At the LAK level, Fe2Cr3Se8 (R3m) (remark: doubtful: it includes the strain energy of another functional's geometry) shows an E_f of -0.45 eV/atom.
According to LDA, cobalt disilicide (Pnnm) (remark: doubtful: it includes the strain energy of another functional's geometry) has an E_f of -0.31 eV/atom. In experiments on CoSi2 (Fm-3m), the formation enthalpy is -102.9 kJ/mol.
At the r2SCAN level, LaCdPO (R-3m) shows an E_f of -2.02 eV/atom.
According to PET-MAD-S 1.6 (machine-learned potential), TaW2Mo3 (I4/mmm) has an E_f of -0.09 eV/atom.
According to r²SCAN+D3(BJ)-ATM, RhIn2 (Pnma) has an E_f of -0.41 eV/atom.
According to HSE06, Zr5Al2C3 (R-3m) has an E_f of -0.86 eV/atom.
According to TM, TiNi5 (C2/m) (remark: doubtful: it includes the strain energy of another functional's geometry) has an E_f of -0.27 eV/atom.
At the AM05 level, PbCd4Se2Te3 (I-4m2) (remark: doubtful: it includes the strain energy of another functional's geometry) shows an E_f of -0.32 eV/atom.
At the MACE-MPA-0 (machine-learned potential) level, Ni5CuAl4 (P4/mmm) shows an E_f of -0.54 eV/atom.
According to vdW-DF-cx, MgSiN2 (Cm) (remark: doubtful: it includes the strain energy of another functional's geometry) has an E_f of -1.29 eV/atom.
According to SevenNet-0 (machine-learned potential), CoNiSn6 (R-3) has an E_f of -0.08 eV/atom.
At the SCAN+rVV10 level, YbNiIn5 (P4/mmm) (remark: doubtful: it includes the strain energy of another functional's geometry) shows an E_f of -0.42 eV/atom.